[r2SCAN on r2SCAN+rVV10 geometries] monoclinic HfO2(-111) hydroxylated to 2.3 bridged and 2.3 terminal OH groups/nm², N atom (in C6H17HfN3; bonded to 2 C and Hf, and to Hf of the surface; N-C 1.48 Å, N-Hf 2.18 Å, N-surface Hf 2.39 Å) of the adsorbed product of the step O-Hf(NMe2)3* + O → O-Hf(NMe2)2(NMeCH2)* + OH (earlier: Hf(NMe2)4 binds at O-H and loses NMe2 as HNMe2), coverage = 0.76/nm2 (remark: the product may have lower forms): Bader charge of N (ground state) = -1.30 e, Bader charge of N (with the core hole, counting its charge) = -1.22 e, adsorbate's gain of Bader electrons with the core hole (which overstates the charge transfer) = 0.21
[DD-r2SCAN] sapphire (aluminium oxide), Os substituting for Al (Os_Al), minimum-energy configuration at every charge state (remark: not checked against measurements): transition level above valence band (0/-1) = 6.07 eV, pressure coefficient of the transition level's height above the valence band (0/-1) = 9 meV/GPa, pressure coefficient of the transition level's depth below the conduction band (0/-1) = 41 meV/GPa
[optB88-vdW//rev-vdW-DF2] reaction Co(cyclo[CCHCHCHCH])* → Co* + cyclo[CCHCHCHCH]* on Co/Si-terminated CoSi2(110) (remark: this method puts whole depositions too far uphill): reaction energy (each species adsorbed separately) = -0.19 eV
[RPBE//rev-vdW-DF2] reaction Al(CH3)2(Cp)* → Al(CH3)2* + (Cp)* on Al/Cu-terminated η2-CuAl(001) (axes b < c < a): activation barrier from the adsorbed reactant = 0.26 eV, energy of the transition state relative to the gas-phase reactant = 0.01 eV
[r2SCAN with a full core hole] amorphous In-Ga-Zn oxide (In:Ga:Zn = 2:3:1), O atom (neighbours Ga at 1.84 Å (which has 4 O), Ga at 1.91 Å (5 O), In at 2.22 Å (5 O); 2.49 Å from the defect) at an O vacancy (charge 0; the missing O was bonded to 1 In and 2 Ga; nearest metals Ga at 1.5 Å, In at 1.9 Å, Ga at 2.4 Å, Ga at 3.3 Å and Ga at 3.7 Å), 1 eV broadening, energy scale calibrated to ZnO's measured peak (remark: such values missed their lab check; a learned potential made the glass): onset of the O K-edge absorption (where the cross-section reaches 0.25 Mb) = 531.95 eV, centroid of the O K-edge absorption (over 528 to 548 eV) = 538.50 eV, peak energy of the O K-edge absorption (1st of 3 peaks) = 533.7 eV, peak energy of the O K-edge absorption (2nd of 3 peaks) = 536.0 eV, peak energy of the O K-edge absorption (3rd of 3 peaks) = 539.3 eV
[r²SCAN] F diffusion along the Σ13 (31-40)[0001] symmetric tilt grain boundary in hcp Ru (remark: this method missed its lab check): migration barrier of the pair of substitutional F and a vacancy on Ru sites (along [0001]) = 1.47 eV, migration barrier of the pair of substitutional F and a vacancy on Ru sites (along [5-720]) = 1.66 eV, migration barrier of the interstitial F (along [0001]) = 1.05 eV, migration barrier of the interstitial F (along [5-720]) = 1.73 eV
[r²SCAN] Si(111) with one OH on each top-layer Si atom, one impact of a neutral 50 eV Ar atom, normal incidence, b(O) = 1.68 Å and b(Si) = 1.72 Å, with O 1.7 Å above the top and Si at it, T_s = 0 K, taken at maximum projectile force (remark: not checked against measurements; one trajectory, not a mean): potential energy (relative to the slab at rest and the projectile far away) = 26.69 eV
[HSE06] A-type lanthanum(III) oxide, Y–Y complex (Y_La–Y_La), minimum-energy configuration at every charge state (remark: not checked against measurements): relaxation volume (charge -1, Fermi level at the valence band top) = -10.9 Å³, relaxation volume (charge -1, Fermi level at the conduction band bottom) = -11.8 Å³
[PBEsol ΔSCF on r2SCAN+rVV10 geometries] Ir(111), with a quarter layer of O in fcc hollows (2×2), O atom (bonded to H and C; donating an H bond to O) of intact adsorbed EtCOOH, coverage 0.98 per nm² (remark: not checked against measurements; at best metastable, as a reacted form is lower): core-level O 1s binding-energy shift (relative to O bonded to H and C in gaseous EtCOOH, after adding the adsorbate-free surface's work function) = -1.16 eV
[r²SCAN] amorphous In-Zn-O with In:Zn = 1:3, O atom (bonded to 1 In and 3 Zn at 1.94 to 2.20 Å), quenched sample no. 5, free of defects (remark: such values missed their lab check; a learned potential made the glass): quadrupole coupling C_Q of ¹⁷O = 2.45 MHz, field-gradient asymmetry η = 0.69
[RPBE//rev-vdW-DF2] H2O2* dissociation to 2 OH* on the Mo(110) surface covered with 1.7 C6H6 per nm², surface cell area 1.75 nm² (remark: no saddle, as the path falls straight to the products; a reactant or product has no intact minimum): energy of the proposed path's top above the separately adsorbed products = 4.61 eV, energy of the proposed path's top relative to the gas-phase reactant = -0.20 eV
[r²SCAN] boron interstitial in amorphous Ru70Ta30, relaxation started from the biggest holes in the network, averaged over sites (remark: this method missed its lab check; a learned potential made the glass; single hops understate the barrier to diffusion): barrier of the easiest single hop = 1.08 eV
[optB88-vdW//rev-vdW-DF2] atomic H adsorbed on Al/Ni-terminated NiAl(110) precovered with 2.4 dmap per nm², 1.64 nm² cell, dmap: 1-dimethylamino-2-propoxide (remark: the same calculation in rev-vdW-DF2 missed its lab check on clean surfaces; the layer rearranges into a lower form than its reference; the clean surface's cell may differ in width): change in adsorption energy from the clean surface (positive if weaker) = -0.06 eV
[HISS] α-quartz silicon dioxide (P3221), Mg–vacancy complex (Mg_Si–V_O), net spin moment: 0 μB for charge 0, 1 μB for charge -1, metastable defect configuration for charge -1 (remark: from an extrapolated curve; such values missed their lab check): relaxation energy (charge -1, from the geometry of charge 0) = 4.19 eV
[RPBE on r2SCAN geometries] Zn substituting for W in amorphous W2C, averaged over sites (remark: not checked against measurements; a learned potential made the glass; only 1 site gave a value; sites were chosen for an easy hop of the host's atom): binding energy to a neighbouring W vacancy (positive if they attract) = -1.07 eV, barrier to hop into a neighbouring W vacancy = 0.56 eV, activation energy of the vacancy hop relative to W's own (barrier difference less binding) = 0.66 eV
[DD-PBE0 on HSE06 geometries] zinc-blende indium(III) phosphide (F-43m), Mn substituting for In (Mn_In), charge -1, spin 5/2, about Td symmetry, nucleus: In with 4 P at 2.55 to 2.56 Å, 7.22 Å from the atom with the most spin, mean of 12 alike: net spin on the atom (in its Voronoi cell) = 0.000 electrons
[transition-state theory on rev-vdW-DF2//r2SCAN+rVV10] amorphous Si3N4 with NH2 and NH surface densities of 4.3 and 4.3 nm⁻², etch step (*N)Si(OH)3 + H2O(g) + H2O(g) → *NH + H2O(g) + Si(OH)4(g) (H2O breaking the last Si-N back bond, with a second H2O as the proton's relay; once the site has reacted with 2 H2O), initial d(Si-O) = 1.62, 1.64, 1.64 Å and d(Si-N) = 1.75 Å at the reacting Si, 1.75 Å bond broken, cell area 1.16 nm² (remark: r2SCAN+rVV10 missed its lab check on barriers; a higher saddle may lie on the way; a lower path may exist; its edge-sharing tetrahedra may be unusually reactive; one patch of a glass that a learned potential made; one site of one small amorphous model; the surface is metastable, as it has a lower form): log10 of the rate constant of crossing the barrier in s⁻¹ (from the adsorbed state, 25 °C) = -25.1, log10 of the rate constant of crossing the barrier in s⁻¹ (from the adsorbed state, 250 °C) = -9.7, log10 of the rate constant of crossing the barrier in s⁻¹ (from the adsorbed state, 600 °C) = -1.5
[PBEsol on r2SCAN geometries] boron nitride (BN) (F-43m), N primary knock-on atom (PKA), one simulation of a primary knock-on atom with 4 bonds to boron, 0 K cell of 184 atoms, launched with 97.2 eV roughly 3° off [-1-1-1] and 3° from head-on toward a bonded neighbor, launch line passing 0.1 Å from the boron atom 1.6 Å ahead (remark: not checked against measurements): potential energy over the perfect crystal's (at the trajectory's highest frame) = 64.51 eV
[PW6B95-D3(BJ)//ωB97X-D3(BJ)] V(N(CH3)2)4 + H → V(CH3NCH2)(N(CH3)2)3 + H2 (gas-phase abstraction) (remark: the same calculation in ωB97M-V missed its lab check on transition metals' reaction enthalpies; a ground state's spin is unsure): reaction enthalpy at 298 K = -99.2 kJ/mol
[GGA-PBEsol] bcc elemental iron (Im-3m), substitutional Y (Y_Fe) (remark: the same calculation in RPBE missed its lab check): isotropic principal value of the elastic dipole (positive if it expands the crystal) = 17.7 eV
[ωB97M-V/SMD//B3LYP-D4] aqueous reaction Si(NH2)(OH)2-NHSiH3 + F⁻ + NH4⁺ (Si–N cleavage, silicon nitride cluster model), associative mechanism, not the lowest pathway located, 3 additional explicit waters, preformed etchant complex at 1 mol/L (remark: this method missed its lab check; ωB97M-V's Si-N barriers are far below those from measured etch rates): Gibbs energy barrier at 25 °C (largest rise from the reactants or any minimum reached first) = 75.1 kJ/mol
[r2SCAN+rVV10] BiSbTe3 (P2/m), Mn substituting for Sb (Mn_Sb), ordered phase of the alloy: Bader charge of the Mn atom (defect charge -1) = 0.99 e
[rev-vdW-DF2//r2SCAN+rVV10] clean Si(001)-2×1 at an in-plane strain of −3.0%, reaction S (adatom) + Si (top layer) → S (top layer) + Si (adatom) (an adatom's exchange into the top layer), 2.22 nm² surface cell (remark: not checked against measurements): activation barrier (largest rise from a minimum to a saddle) = 1.41 eV, reverse barrier (largest rise from a minimum to a saddle) = 0.89 eV
[PBEsol ΔSCF on r2SCAN geometries] 4H-SiC (P63mc), S on C's site next to Si on C's site, 4H polytype, charge 0, on the C site with 4 Si at 1.88 to 1.90 Å and the C site with 4 Si at 1.89 Å, atom: Si with 4 Si at 2.14 to 2.16 Å, part of the defect (remark: such values missed their lab check; the frozen core may make Si's shifts 10 to 20% too large): core-level Si 2p binding-energy shift (relative to the mean over Si's sites in the perfect crystal) = -2.54 eV
[r²SCAN] cobalt monoaluminide (CoAl) (Pm-3m), under [100] uniaxial tensile stress (remark: not checked against measurements; run without spin, though a magnetic state lies lower at the highest stress; in r2SCAN an instability sets in before the peak): engineering tensile strain at the peak stress = 62.5 %
[r2SCAN+rVV10] amorphous phase of Hf2Si2O5N2, one H2 molecule (remark: not checked against measurements; a learned potential made the glass): solution energy at the lowest site (from the free gas, negative if bound, median over 5 cells) = -0.11 eV, solution energy at the lowest site with zero-point energy (from the free gas, negative if bound, median over 5 cells) = 0.04 eV
[rev-vdW-DF2//r2SCAN+rVV10] ScF3(100) at its fivefold site, reaction Sc* + 3 F* + 2 N2H4(g) → Sc vacancy + ScF3(N2H4)2(g) at a top Sc atom (originally bonded to 5 F), 1.62 nm² surface cell (remark: not checked against measurements; includes a rearrangement of the surface; the vacancy's form may be peculiar to r2SCAN+rVV10): overall reaction energy per atom removed = 2.54 eV
[r²SCAN] rhodium interstitial in amorphous GeSe2, for q = +3, averaged over cells with only the lowest-energy site of each counted (remark: this method missed its lab check; a learned potential made the glass; the guest binds to a flaw of the glass in some cells): distance from Rh to its nearest atom = 2.35 Å
[HSE06] HfZrO4 (Pc), C on O's site next to La on Hf's site, polar orthorhombic phase, Hf and Zr in alternate (001) planes, charge 0, spin 1/2, on the O site with 2 Hf and 2 Zr at a mean 2.19 Å, about C1 symmetry, nucleus: Hf with 6 O at 2.00 to 2.30 Å and 1 C at 2.17 Å, 2.17 Å from the atom with the most spin (remark: this charge is never the stable one; the isotropic part lacks core polarization): isotropic ¹⁷⁷Hf hyperfine coupling a = 3.53 MHz, axial ¹⁷⁷Hf hyperfine coupling b (A∥ = a + 2b) = 2.05 MHz
[ωB97M-V//ωB97X-D3(BJ)] gas-phase formation of Pt(OH)2(CO)2 and CH4 from Pt(CH3)(OH)(CO)2 and H2O by protonolysis (remark: this method missed its lab check on activation energies): activation enthalpy at 298 K (from separated reactants, singlet path) = 211.1 kJ/mol
[r2SCAN+rVV10//rev-vdW-DF2] SiCl4 adsorbed on a silicon-terminated C54 TiSi2(111) surface already carrying 3.7 N(CH3)2 per square nanometer, surface cell area 1.36 nm² (remark: the same calculation in rev-vdW-DF2 missed its lab check on clean surfaces): adsorption energy (negative if bound) = -0.37 eV, change in adsorption energy from the clean surface (positive if weaker) = 0.01 eV
[r2SCAN on HSE06 geometries] diamond (carbon), substitutional Hg (Hg_C), charge 0, spin 1, about C2v symmetry, nucleus: C with 4 C at 1.51 to 1.55 Å, 4.61 Å from the atom with the most spin, mean of 4 alike (remark: in a test radical the isotropic part was over 25% off the all-electron value): isotropic ¹³C hyperfine coupling a = 9.61 MHz, axial ¹³C hyperfine coupling b (A∥ = a + 2b) = 1.28 MHz